{"formula": "low-density a-InGaZnO4 model with ρ = 5.24 g·cm⁻³", "case": "O atom (of a hydroxyl; neighbours Ga at 1.93 Å (which has 4 O), In at 2.36 Å (6 O), Zn at 2.44 Å (5 O); H at 0.967 Å; 0.97 Å from the defect) at interstitial H (charge +1; as a hydroxyl; nearest metals Ga at 2.5 Å, Zn at 2.7 Å, In at 2.9 Å, Ga at 3.0 Å and In at 3.0 Å), 1 eV broadening applied, energy calibrant: measured ZnO peak", "xc": "r²SCAN with half a core hole", "remark": "such values missed their lab check; a learned potential made the glass", "oxygen K-edge XAS onset (0.25 Mb cross-section threshold) [eV]": 533.54, "center of gravity of the O K-edge absorption from 528 to 548 eV [eV]": 539.88, "1st peak energy in O K-XANES (of 3 peaks) [eV]": 536.4, "O K-edge absorption peak energy (2nd of 3 peaks) [eV]": 539.5, "energy position of peak 3 of 3 in the O K-edge absorption spectrum [eV]": 541.6}
{"formula": "amorphous mixed oxide of indium, gallium and zinc in the atomic proportions 2:3:1", "case": "O atom (of a hydroxyl; neighbours Ga at 1.93 Å (which has 4 O), Ga at 2.17 Å (5 O); H at 0.971 Å; 0.97 Å from the defect) at interstitial H (charge +1; as a hydroxyl; nearest metals Ga at 2.4 Å, Ga at 2.7 Å, Ga at 2.7 Å, Ga at 3.4 Å and In at 3.5 Å), 1 eV broadening applied, energy calibrant: measured ZnO peak", "xc": "r²SCAN with a full core hole", "remark": "such values missed their lab check; a learned potential made the glass", "oxygen K-edge XAS onset (0.25 Mb cross-section threshold) [eV]": 534.17, "center of gravity of the O K-edge absorption from 528 to 548 eV [eV]": 539.22, "1st peak energy in O K-XANES (of 2 peaks) [eV]": 536.4, "O K-edge absorption peak energy (2nd of 2 peaks) [eV]": 539.6}
{"formula": "amorphous In-Ga oxide (In:Ga = 1:2)", "case": "O atom (of a hydroxyl; neighbours Ga at 1.90 Å (which has 4 O), Ga at 1.95 Å (5 O); H at 1.002 Å; 1.0 Å from the defect) at interstitial H (charge +1; as a hydroxyl; nearest metals Ga at 2.2 Å, Ga at 2.4 Å, Ga at 2.5 Å, In at 2.9 Å and Ga at 3.3 Å), 1 eV broadening, energy scale calibrated to ZnO's measured peak", "xc": "r²SCAN with half a core hole", "remark": "such values missed their lab check; a learned potential made the glass", "oxygen K-edge XAS onset (0.25 Mb cross-section threshold) [eV]": 533.81, "center of gravity of the O K-edge absorption from 528 to 548 eV [eV]": 540.63, "1st peak energy in O K-XANES (of 2 peaks) [eV]": 537.9, "O K-edge absorption peak energy (2nd of 2 peaks) [eV]": 540.8}
{"formula": "amorphous In-Ga oxide (In:Ga = 2:1)", "case": "O atom (neighbours Ga at 1.94 Å (which has 5 O), Ga at 2.07 Å (5 O), In at 2.08 Å (5 O), In at 2.36 Å (6 O)), defect-free, quenched sample 4, 1 eV broadening, energy scale calibrated to ZnO's measured peak", "xc": "r²SCAN with half a core hole", "remark": "such values missed their lab check; a learned potential made the glass", "oxygen K-edge XAS onset (0.25 Mb cross-section threshold) [eV]": 531.84, "center of gravity of the O K-edge absorption from 528 to 548 eV [eV]": 538.94, "1st peak energy in O K-XANES (of 3 peaks) [eV]": 534.8, "O K-edge absorption peak energy (2nd of 3 peaks) [eV]": 537.2, "energy position of peak 3 of 3 in the O K-edge absorption spectrum [eV]": 541.1}
{"formula": "amorphous InGaO_x (In/Ga = 1/1)", "case": "O atom (neighbours In at 2.09 Å (which has 5 O), In at 2.10 Å (6 O), In at 2.16 Å (5 O)), melt-quench model no. 5, without defects, 1 eV smearing, energy calibration from the experimental ZnO peak position", "xc": "LAK with a full core hole on r²SCAN geometries", "remark": "such values missed their lab check; a learned potential made the glass", "oxygen K-edge XAS onset (0.25 Mb cross-section threshold) [eV]": 531.03, "center of gravity of the O K-edge absorption from 528 to 548 eV [eV]": 538.37, "1st peak energy in O K-XANES (of 4 peaks) [eV]": 532.2, "O K-edge absorption peak energy (2nd of 4 peaks) [eV]": 536.3, "energy position of peak 3 of 4 in the O K-edge absorption spectrum [eV]": 538.6, "E_peak (O K-edge XAS, peak 4 of 4) [eV]": 545.8}
{"formula": "amorphous InZnO_x (In/Zn = 1/5)", "case": "O atom (neighbours Zn at 1.91 Å (which has 4 O), Zn at 1.97 Å (4 O), Zn at 2.02 Å (4 O), In at 2.25 Å (6 O)), melt-quench model no. 1, without defects, 1 eV smearing, energy calibration from the experimental ZnO peak position", "xc": "r²SCAN with half a core hole", "remark": "such values missed their lab check; a learned potential made the glass", "oxygen K-edge XAS onset (0.25 Mb cross-section threshold) [eV]": 532.02, "center of gravity of the O K-edge absorption from 528 to 548 eV [eV]": 538.76, "1st peak energy in O K-XANES (of 4 peaks) [eV]": 534.2, "O K-edge absorption peak energy (2nd of 4 peaks) [eV]": 537.1, "energy position of peak 3 of 4 in the O K-edge absorption spectrum [eV]": 539.5, "E_peak (O K-edge XAS, peak 4 of 4) [eV]": 546.8}
{"formula": "amorphous mixed oxide of indium, gallium and zinc in the atomic proportions 2:1:3", "case": "O atom (neighbours In at 2.11 Å (which has 5 O), In at 2.17 Å (6 O), In at 2.17 Å (6 O), In at 2.22 Å (6 O)), melt-quench model no. 7, without defects, 1 eV smearing, energy calibration from the experimental ZnO peak position", "xc": "r²SCAN with half a core hole", "remark": "such values missed their lab check; a learned potential made the glass", "oxygen K-edge XAS onset (0.25 Mb cross-section threshold) [eV]": 531.51, "center of gravity of the O K-edge absorption from 528 to 548 eV [eV]": 538.53, "1st peak energy in O K-XANES (of 2 peaks) [eV]": 533.6, "O K-edge absorption peak energy (2nd of 2 peaks) [eV]": 539.2}
{"formula": "amorphous mixed oxide of indium, gallium and zinc in the atomic proportions 1:4:1", "case": "O atom (neighbours Ga at 1.85 Å (which has 4 O), Zn at 1.89 Å (4 O), In at 2.05 Å (5 O); 3.82 Å from the defect) at an O vacancy (charge +2; the missing O was bonded to 1 In and 2 Ga; nearest metals Ga at 1.7 Å, Ga at 2.1 Å, In at 2.8 Å, Zn at 3.0 Å and Ga at 3.4 Å), 1 eV broadening applied, energy calibrant: measured ZnO peak", "xc": "r²SCAN with a full core hole", "remark": "such values missed their lab check; a learned potential made the glass", "oxygen K-edge XAS onset (0.25 Mb cross-section threshold) [eV]": 531.65, "center of gravity of the O K-edge absorption from 528 to 548 eV [eV]": 538.97, "1st peak energy in O K-XANES (of 5 peaks) [eV]": 533.1, "O K-edge absorption peak energy (2nd of 5 peaks) [eV]": 534.5, "energy position of peak 3 of 5 in the O K-edge absorption spectrum [eV]": 538.0, "E_peak (O K-edge XAS, peak 4 of 5) [eV]": 540.4}
{"formula": "amorphous GaZnO_x (Ga/Zn = 2/1)", "case": "O atom (neighbours Ga at 1.83 Å (which has 4 O), Ga at 1.86 Å (4 O), Zn at 1.89 Å (4 O)), melt-quench model no. 5, without defects, 1 eV smearing, energy calibration from the experimental ZnO peak position", "xc": "LAK with a full core hole on r²SCAN geometries", "remark": "such values missed their lab check; a learned potential made the glass", "oxygen K-edge XAS onset (0.25 Mb cross-section threshold) [eV]": 533.02, "center of gravity of the O K-edge absorption from 528 to 548 eV [eV]": 538.66, "1st peak energy in O K-XANES (of 3 peaks) [eV]": 534.9, "O K-edge absorption peak energy (2nd of 3 peaks) [eV]": 537.1, "energy position of peak 3 of 3 in the O K-edge absorption spectrum [eV]": 543.7}
{"formula": "amorphous InZnO_x (In/Zn = 2/1)", "case": "O atom (of those within 4 Å) whose 1s level changes most at an O vacancy (charge +2)", "xc": "r²SCAN with a full core hole", "remark": "such values missed their lab check; a learned potential made the glass; some sites aren't minima in HSE06; some sites include a lasting rearrangement of the glass", "mean O K-edge absorption onset over the 4 sites bonded to 3 In (cross-section threshold 0.25 Mb, 1 eV broadening, calibrated to the measured ZnO peak) [eV]": 531.07, "mean O K-edge onset energy of the 9 sites coordinated by 3 In and 1 Zn (at a cross section of 0.25 Mb, 1 eV broadening, aligned to the experimental ZnO peak) [eV]": 531.35, "mean O K-edge absorption onset over the 12 sites bonded to 4 In (cross-section threshold 0.25 Mb, 1 eV broadening, calibrated to the measured ZnO peak) [eV]": 531.22, "spectral center of mass of the oxygen K-edge XAS within 528–548 eV, after 1 eV broadening and alignment to the measured ZnO peak, mean over 35 sites [eV]": 538.20, "centroid energy E_c of the O K-edge X-ray absorption spectrum (integration window 528–548 eV, 1 eV broadening, measured ZnO peak as energy calibrant, smallest value for 35 sites) [eV]": 537.82, "highest O K-edge XAS centroid among 35 sites (528–548 eV window, 1 eV broadening, aligned to the experimental peak of ZnO) [eV]": 538.51}
{"formula": "amorphous GaZnO_x (Ga/Zn = 1/5)", "case": "O atom (neighbours Zn at 1.98 Å (which has 4 O), Zn at 2.02 Å (4 O), Zn at 2.10 Å (3 O), Zn at 2.16 Å (4 O), Zn at 2.30 Å (4 O); 2.86 Å from the defect) at an O vacancy (charge 0; the missing O was bonded to 4 Zn; nearest metals Zn at 1.5 Å, Zn at 1.5 Å, Zn at 1.9 Å, Zn at 2.4 Å and Zn at 3.4 Å), 1 eV broadening applied, energy calibrant: measured ZnO peak", "xc": "LAK with a full core hole on r²SCAN geometries", "remark": "such values missed their lab check; a learned potential made the glass", "oxygen K-edge XAS onset (0.25 Mb cross-section threshold) [eV]": 531.33, "center of gravity of the O K-edge absorption from 528 to 548 eV [eV]": 538.37, "1st peak energy in O K-XANES (of 4 peaks) [eV]": 534.0, "O K-edge absorption peak energy (2nd of 4 peaks) [eV]": 538.1, "energy position of peak 3 of 4 in the O K-edge absorption spectrum [eV]": 542.6, "E_peak (O K-edge XAS, peak 4 of 4) [eV]": 547.3}
{"formula": "amorphous In-Ga oxide (In:Ga = 1:5)", "case": "O atom (neighbours Ga at 1.81 Å (which has 4 O), Ga at 1.92 Å (3 O), In at 2.12 Å (5 O); 2.17 Å from the defect) at an O vacancy (charge 0; the missing O was bonded to 4 Ga; nearest metals Ga at 1.3 Å, Ga at 1.6 Å, Ga at 2.3 Å, Ga at 2.3 Å and Ga at 3.4 Å), 1 eV broadening, energy scale calibrated to ZnO's measured peak", "xc": "r²SCAN with a full core hole", "remark": "such values missed their lab check; a learned potential made the glass", "oxygen K-edge XAS onset (0.25 Mb cross-section threshold) [eV]": 531.85, "center of gravity of the O K-edge absorption from 528 to 548 eV [eV]": 538.35, "1st peak energy in O K-XANES (of 4 peaks) [eV]": 535.1, "O K-edge absorption peak energy (2nd of 4 peaks) [eV]": 537.3, "energy position of peak 3 of 4 in the O K-edge absorption spectrum [eV]": 544.6, "E_peak (O K-edge XAS, peak 4 of 4) [eV]": 546.7}